Compound & Symmetry & System & Functional & Remark & Result \\
\hline
GaBiCl6 & No. 148 & - & LMBJ & doubtful & harmonic mean of the directional hole effective masses 2.086 m_e \\
Ca3GeO5 & No. 215 & (001)-plane biaxial strain: -1% & HSE06 hybrid DFT & doubtful & harmonic mean of the directional hole effective masses 1.990 m_e \\
SnGe3Se2Te2 & R3m & -1.5% uniaxial strain along [1-100] & r²SCAN+rVV10 & - & harmonic mean of the directional hole effective masses 0.178 m_e; strain-induced change in total energy 1.245 meV atom⁻¹; uniaxial stress (tension positive) -0.979 GPa \\
Hg6PbZnS8 & No. 6 & - & DFT (PBEsol) & doubtful: the gap is so narrow that the bands may be inverted & harmonic mean of the directional hole effective masses 1.897 m_e \\
C12H10Cl2CdN2O4 & No. 2 & - & rVV10 & doubtful & harmonic mean of the directional hole effective masses 1.989 m_e \\
CsRb3S2 & P-4m2 & - & TASK & - & harmonic mean of the directional hole effective masses 2.538 m_e \\
YHCl2 & No. 194 & - & LDA (VWN) & - & harmonic mean of the directional hole effective masses 1.916 m_e \\
HfSc2SrO6 & No. 123 & - & r2SCAN meta-GGA & - & harmonic mean of the directional hole effective masses 1.057 m_e \\
KRbS & No. 62 & - & DFT-LDA & - & harmonic mean of the directional hole effective masses 1.415 m_e \\
Bi2O2S & No. 58 & (100)-plane biaxial strain: +0.5% & DFT (PBEsol) & doubtful & harmonic mean of the directional hole effective masses 0.822 m_e \\
ordered Zr0.5Ti0.5S2 & No. 82 & - & GLLB-SC & - & harmonic mean of the directional hole effective masses 2.077 m_e \\
GaNbO4 & Pnc2 & - & r2SCAN meta-GGA & - & harmonic mean of the directional hole effective masses 2.147 m_e; GH 76.36 GPa; modulus of elasticity (Hill average) 203.6 GPa; Poisson's ratio νH in the Hill approximation 0.333; polycrystalline longitudinal elastic wave velocity vl 7.206 km/s \\